Calculated properties

With scalar-relativistic MP2, we obtain for an isolated pair of neutral Zr and Pb atoms (lowest electronic state found, head-on collision, by centre-of-mass energy) (remark: not checked against measurements; lacks spin-orbit coupling, which matters here; less sure, as one determinant describes the pair poorly) a distance of closest approach (at 10 eV) of 1.816 Å.